Simulation summary

## zircon-type HfSiO4, nearest-neighbor Si_{Hf}–B_{Si} pair, charge 0, spin 1/2, about C1 symmetry, nucleus: Si with 5 O at 1.68 to 1.86 Å, part of the defect, 1.68 Å from the atom with the most spin
HSE06 results
remark: a lower, rearranged state exists
spin density integrated over the atom's Voronoi cell: -0.006 electrons
atomic s spin population ρs (PAW sphere): -0.004 electrons
local p-channel spin population (PAW-sphere projection): -0.006 electrons
d-orbital spin population in the atom's PAW sphere: 0.002 electrons

## β-Si3N4, Ir_{Si} defect, charge -1, spin 1, about Cs symmetry, nucleus: Si with 4 N at 1.66 to 1.76 Å, 2.98 Å from the atom with the most spin, mean of 2 alike
r2SCAN on HSE06 geometries results
remark: the ground state is unsure
spin density integrated over the atom's Voronoi cell: 0.024 electrons

## wurtzite GaN in P63mc, Sr on Ga's site, charge +1, spin 1, about Cs symmetry, nucleus: Sr with 5 N at 2.30 to 3.00 Å, part of the defect, 2.34 Å from the atom with the most spin
DD-PBE0 on HSE06 geometries results
spin density integrated over the atom's Voronoi cell: 0.092 electrons

## sinoite (Si2N2O), vanadium-for-silicon substitution, charge -2, spin 3/2, about C1 symmetry, nucleus: Si with 1 O at 1.64 Å and 3 N at 1.65 to 1.75 Å, 3.06 Å from the atom with the most spin
PBEsol on HSE06 geometries results
spin density integrated over the atom's Voronoi cell: 0.012 electrons

## beta-Ga2O3 in No. 12, nearest-neighbor Ti_{Ga}–F_{O} pair, charge +1, spin 1/2, on the O site with 3 Ga at a mean 1.91 Å and the Ga site with 6 O at a mean 2.00 Å, about C1 symmetry, nucleus: Ti with 5 O at 1.95 to 2.14 Å and 1 F at 2.14 Å, part of the defect and with the most spin
r2SCAN on HSE06 geometries results
spin density integrated over the atom's Voronoi cell: 0.896 electrons

## h-BN, nearest-neighbor C_{N}–C_{B} pair, at the measured lattice, charge -1, spin 1/2, about C2v symmetry, nucleus: C with 1 C at 1.40 Å and 2 N at 1.41 to 1.42 Å, part of the defect and with the most spin
r2SCAN on HSE06 geometries results
spin density integrated over the atom's Voronoi cell: 0.427 electrons

## cubic Y2O3 in No. 206, nearest-neighbor V_{Y}–N_{O} pair, charge 0, spin 1, on the Y site with 6 O at a mean 2.28 Å, about C1 symmetry, nucleus: Y with 6 O at 2.18 to 2.63 Å, 3.42 Å from the atom with the most spin, mean of 2 alike
DD-PBE0 on HSE06 geometries results
spin density integrated over the atom's Voronoi cell: 0.008 electrons

## 4H-SiC in P63mc, Sc on Si's site next to a vacancy of C, 4H polytype, charge -2, spin 1/2, on the hexagonal site of C and the quasi-cubic site of Si, about Cs symmetry, nucleus: Sc with 4 C at 2.18 to 2.95 Å, part of the defect and with the most spin
HSE06 results
spin density integrated over the atom's Voronoi cell: 0.218 electrons
atomic s spin population ρs (PAW sphere): 0.003 electrons
local p-channel spin population (PAW-sphere projection): 0.033 electrons
d-orbital spin population in the atom's PAW sphere: 0.129 electrons

## ordered Hf0.5Zr0.5O2 in No. 7, nearest-neighbor Ta_{Hf}–Sr_{Hf} pair, polar orthorhombic phase, Hf and Zr in alternate (001) planes, charge -2, spin 1/2, about C1 symmetry, nucleus: Sr with 8 O at 2.26 to 3.08 Å, part of the defect, 3.52 Å from the atom with the most spin
PBEsol on HSE06 geometries results
spin density integrated over the atom's Voronoi cell: 0.000 electrons

## cassiterite (SnO2), nearest-neighbor In_{Sn}–F_{O} pair, charge +1, spin 1/2, about Cs symmetry, nucleus: Sn with 6 O at 2.00 to 2.17 Å, 2.17 Å from the atom with the most spin
r2SCAN on HSE06 geometries results
spin density integrated over the atom's Voronoi cell: -0.007 electrons

## GaP, Pt_{Ga} defect, charge -2, spin 1/2, about Cs symmetry, nucleus: P with 4 Ga at 2.36 to 2.38 Å, 6.03 Å from the atom with the most spin
DD-PBE0 on HSE06 geometries results
spin density integrated over the atom's Voronoi cell: 0.015 electrons

## GaAs, nearest-neighbor O_{As}–Be_{Ga} pair, charge -1, spin 1/2, about Cs symmetry, nucleus: Ga with 3 As at 2.46 Å, with the most spin
PBEsol on HSE06 geometries results
remark: this charge is never the stable one
spin density integrated over the atom's Voronoi cell: 0.312 electrons

## m-HfO2, Ir_{Hf} defect, charge -2, spin 1/2, about C1 symmetry, nucleus: Hf with 7 O at 2.04 to 2.30 Å, 3.59 Å from the atom with the most spin
PBEsol on HSE06 geometries results
remark: this charge is never the stable one
spin density integrated over the atom's Voronoi cell: 0.009 electrons

## AlN, nearest-neighbor Ti_{Al}–Be_{Al} pair, charge -1, spin 1/2, about Cs symmetry, nucleus: Al with 4 N at 1.87 to 1.92 Å, 3.26 Å from the atom with the most spin, mean of 2 alike
r2SCAN on HSE06 geometries results
spin density integrated over the atom's Voronoi cell: 0.006 electrons

## zircon-type ZrSiO4, nearest-neighbor P_{Si}–F_{O} pair, charge +1, spin 1/2, about Cs symmetry, nucleus: Si with 4 O at 1.63 to 1.65 Å, 2.72 Å from the atom with the most spin
HSE06 results
remark: this charge is never the stable one
spin density integrated over the atom's Voronoi cell: 0.021 electrons
atomic s spin population ρs (PAW sphere): -0.002 electrons
local p-channel spin population (PAW-sphere projection): -0.003 electrons
d-orbital spin population in the atom's PAW sphere: 0.002 electrons

## cubic In2O3, nearest-neighbor O_{i}–Mo_{In} pair, charge 0, spin 1/2, on the In site with 6 O at a mean 2.19 Å, about C1 symmetry, nucleus: In with 6 O at 2.12 to 2.22 Å, 3.32 Å from the atom with the most spin
PBEsol on HSE06 geometries results
spin density integrated over the atom's Voronoi cell: 0.004 electrons

## zinc blende Si0.5Ge0.5 in No. 216, Au_{Si} defect, an ordered alloy, charge +1, spin 1, about C1 symmetry, nucleus: Si with 4 Ge at 2.38 to 2.40 Å, 3.99 Å from the atom with the most spin
r2SCAN on HSE06 geometries results
remark: the ground state is unsure
spin density integrated over the atom's Voronoi cell: 0.036 electrons

## alpha-Al2O3, nearest-neighbor Mg_{Al}–Hf_{Al} pair, charge -1, spin 1/2, about C3 symmetry, nucleus: Hf with 6 O at 2.05 to 2.14 Å, part of the defect and with the most spin
r2SCAN on HSE06 geometries results
spin density integrated over the atom's Voronoi cell: 0.608 electrons

## hexagonal La2O3 in P-3m1, Si on La's site next to interstitial O, charge 0, spin 1/2, about C1 symmetry, nucleus: La with 8 O at 2.40 to 2.80 Å, 2.79 Å from the atom with the most spin, mean of 2 alike
r2SCAN on HSE06 geometries results
remark: this charge is never the stable one
spin density integrated over the atom's Voronoi cell: -0.007 electrons

## baddeleyite (ZrO2), nearest-neighbor H_{i}–Sc_{Zr} pair, charge -1, spin 1/2, about C1 symmetry, nucleus: Zr with 7 O at 2.04 to 2.29 Å, 3.39 Å from the atom with the most spin
HSE06 results
remark: this charge is never the stable one
spin density integrated over the atom's Voronoi cell: 0.049 electrons
atomic s spin population ρs (PAW sphere): 0.004 electrons
d-orbital spin population in the atom's PAW sphere: 0.035 electrons

## Ge, Cd_{Ge} defect, at the measured lattice, charge -1, spin 1/2, about Cs symmetry, nucleus: Ge with 3 Ge at 2.42 to 2.43 Å and 1 Cd at 2.51 Å, 4.15 Å from the atom with the most spin
r2SCAN on HSE06 geometries results
remark: probably depends on the cell's size; sensitive to the k-mesh
spin density integrated over the atom's Voronoi cell: 0.004 electrons

## Si, nearest-neighbor S_{Si}–N_{Si} pair, charge 0, spin 1/2, about C3v symmetry, nucleus: Si with 4 Si at 2.35 to 2.41 Å, 5.92 Å from the atom with the most spin, mean of 6 alike
DD-PBE0 on HSE06 geometries results
remark: the cell is far too small for this state; sensitive to the k-mesh
spin density integrated over the atom's Voronoi cell: 0.007 electrons

## InP, nearest-neighbor V_{In}–Si_{In} pair, charge -1, spin 1/2, about C1 symmetry, nucleus: In with 4 P at 2.55 to 2.57 Å, 2.56 Å from the atom with the most spin
DD-PBE0 on HSE06 geometries results
spin density integrated over the atom's Voronoi cell: 0.005 electrons

## C in Fd-3m, W on C's site, charge -1, spin 1/2, about D2d symmetry, nucleus: W with 12 C at 1.86 to 2.60 Å, part of the defect and with the most spin
PBEsol on HSE06 geometries results
spin density integrated over the atom's Voronoi cell: 0.606 electrons